bixbyite indium(III) oxide, substitutional selenium impurity at the oxygen site (Se_O), total magnetization (μB): 0 for q = +2, 1 for q = +1 / r²SCAN (remark: one charge is never the lowest (negative U); the host also self-traps holes; from an extrapolated curve; such barriers missed their lab check, and real ones can be far lower) / Marcus activation energy for hole capture by the defect in charge state +1 0.02 eV
rutile TiO2 [P42/mnm], Os on Ti's site, net spin 3 μB at charge +1 and 2 μB at charge 0 / r²SCAN (remark: depends on the cell's size; the host also self-traps holes; from an extrapolated curve; such barriers missed their lab check, and real ones can be far lower) / Marcus activation energy for hole capture by the defect in charge state 0 0.28 eV
alpha-quartz silica [P3221], fluorine interstitial defect (F_i), total magnetization (μB): 1 for q = 0, 0 for q = -1 / DD-r²SCAN (remark: such barriers missed their lab check, and real ones can be far lower) / Marcus barrier for conduction-band electron capture by the 0 charge state 2.07 eV / Marcus activation energy for hole capture by the defect in charge state -1 0.28 eV
zinc-blende SiGe [F-43m], P on Si's site next to a vacancy of Si, an ordered alloy, net spin 0 μB at charge +1 and 1 μB at charge 0 / HSE (remark: the same atoms are lower as another defect; the spin is unsure; such barriers missed their lab check, and real ones can be far lower) / Marcus barrier for conduction-band electron capture by the +1 charge state 1.62 eV / Marcus activation energy for hole capture by the defect in charge state 0 0.01 eV
beta-silicon carbide, substitutional magnesium impurity at the silicon site (Mg_Si), total magnetization (μB): 3 for q = +1, 2 for q = 0 / DD-r²SCAN (remark: such barriers missed their lab check, and real ones can be far lower) / Marcus barrier for conduction-band electron capture by the +1 charge state 1.93 eV / Marcus activation energy for hole capture by the defect in charge state 0 0.05 eV
gallium nitride, complex formed by a substitutional tin impurity at the gallium site and a substitutional manganese impurity at the gallium site (Sn_Ga–Mn_Ga), total magnetization (μB): 3 for q = +2, 4 for q = +1 / HSE (remark: the pair isn't bound at some charges; such barriers missed their lab check, and real ones can be far lower) / Marcus barrier for conduction-band electron capture by the +2 charge state 1.72 eV / ΔEb for hole capture, q = +1 (classical, from potential energy curves along the configuration coordinate) 0.01 eV / Marcus activation energy for hole capture by the defect in charge state +1 0.02 eV
zinc-blende ZnS [F-43m], Au on Zn's site, net spin 1 μB at charge 0 and 0 μB at charge -1 / HSE (remark: such barriers missed their lab check, and real ones can be far lower) / Marcus activation energy for hole capture by the defect in charge state -1 0.40 eV
silicon, complex formed by a vanadium interstitial defect and gold at a substitutional site, total magnetization (μB): 2 for q = +2, 1 for q = +1 / HSE (remark: may be a broken-symmetry spin state; such barriers missed their lab check, and real ones can be far lower) / Marcus barrier for conduction-band electron capture by the +2 charge state 2.49 eV / ΔEb for hole capture, q = +1 (classical, from potential energy curves along the configuration coordinate) 0.00 eV / Marcus activation energy for hole capture by the defect in charge state +1 0.00 eV
β-Si3N4 [P63/m], O on N's site next to a vacancy of N, on the N site with 3 Si neighbours at a mean 1.73 Å and the N site with 3 Si neighbours at a mean 1.74 Å, net spin 0 μB at charge +2 and 1 μB at charge +1, in a metastable form at charge +2 / DD-r²SCAN (remark: one charge is never the lowest (negative U); the pair isn't bound at some charges; such barriers missed their lab check, and real ones can be far lower) / Marcus barrier for conduction-band electron capture by the +2 charge state 1.31 eV / ΔEb for hole capture, q = +1 (classical, from potential energy curves along the configuration coordinate) 0.26 eV / Marcus activation energy for hole capture by the defect in charge state +1 0.06 eV
monoclinic HfO2 [P21/c], vacancy of O next to a vacancy of O, on the O site with 3 Hf neighbours at a mean 2.08 Å and the O site with 3 Hf neighbours at a mean 2.08 Å, net spin 1 μB at charge +3 and 0 μB at charge +2 / HISS (remark: the pair isn't bound at some charges; the host also self-traps holes; such barriers missed their lab check, and real ones can be far lower) / Marcus activation energy for hole capture by the defect in charge state +2 2.00 eV
2H-WSe2 [P63/mmc], vacancy of Se, net spin 0 μB at charge 0 and 1 μB at charge -1 / HISS (remark: such barriers missed their lab check, and real ones can be far lower) / Marcus barrier for conduction-band electron capture by the 0 charge state 0.24 eV / Marcus activation energy for hole capture by the defect in charge state -1 1.78 eV
beta-Ga2O3 [C2/m], N on O's site next to a vacancy of O, on the O site with 3 Ga neighbours at a mean 1.91 Å and the O site with 4 Ga neighbours at a mean 2.01 Å, net spin 1 μB at charge 0 and 0 μB at charge -1, in a metastable form at charge -1 / HISS (remark: one charge is never the lowest (negative U); the host also self-traps holes; such barriers missed their lab check, and real ones can be far lower) / Marcus activation energy for hole capture by the defect in charge state -1 1.44 eV
HfZrO4 [Pc], interstitial N, net spin 0 μB at charge +3 and 1 μB at charge +2, in a metastable form at charge +3 / DD-r²SCAN (remark: other motions may carry the capture; such barriers missed their lab check, and real ones can be far lower) / Marcus barrier for conduction-band electron capture by the +3 charge state 2.13 eV
gallium arsenide, complex formed by a vacant arsenic site and a substitutional beryllium impurity at the gallium site (Va_As–Be_Ga), net moment 1 μB in the +1 state and 0 μB in the 0 state, metastable atomic configuration in the +1 and 0 states / DD-r²SCAN (remark: one charge is never the lowest (negative U); one vibration describes it poorly; from an extrapolated curve; such barriers missed their lab check, and real ones can be far lower) / Marcus activation energy for hole capture by the defect in charge state 0 0.11 eV